Computed values

r2SCAN+rVV10 gives a freestanding (001)-oriented ZrO2 thin film 8 cation layers thick, cut from the ferroelectric orthorhombic Pca2_1 phase (polar axis along c, 2 H2O adsorbed on each surface and 1 H⁺ transferred from the positive to the negative surface per 27 Å² cell) (remark: not checked against measurements; sensitive to the arrangement of H; the k-mesh can miss a band edge) a depth of the bulk conduction band minimum below the vacuum level of the positive polar face of 1.72 eV and an E_ea relative to the bulk conduction-band edge (negatively polarised face) of 1.07 eV.

r2SCAN+rVV10 predicts that a free-standing (011) slab of nonpolar orthorhombic (Pbcn) Hf0.5Zr0.5O2 with 12 cation layers (pristine surface, alternating planes of hafnium and zirconium, indexed using lattice parameters 4.9, 5.7 and 5.2 Å) (remark: not checked against measurements; the k-mesh can miss a band edge) has a depth of the bulk conduction band minimum below the higher of the two surface vacuum levels of 2.86 eV and a depth of the bulk conduction band minimum below vacuum on the lower-vacuum-level side of 2.46 eV.

HSE06 on r2SCAN+rVV10 geometries predicts that a freestanding HfO2 membrane with (100) faces and 6 cation layers, derived from the antipolar orthorhombic Pbca polymorph (indexing cell 10.0 Å × 5.2 Å × 5.0 Å, O-to-NH substitution density of 1 per 26 Å² per side) (remark: not checked against measurements; sensitive to the arrangement of H; the k-mesh can miss a band edge) has a bulk-referenced electron affinity (average of the two surfaces) of 1.77 eV.

one-shot HSE06 on r2SCAN+rVV10 orbitals and geometries predicts that an unsupported 4-cation-layer slab model of the brookite TiO2 (210) surface (clean slab, indexed to a 9.2 × 5.4 × 5.1 Å bulk cell) (remark: not checked against measurements; one-shot gaps come out too wide in this compound; the k-mesh can miss a band edge) has a depth of the conduction band minimum below the vacuum level, averaged over both faces of 4.00 eV and a calculated bandgap (counting any surface states) of 4.26 eV.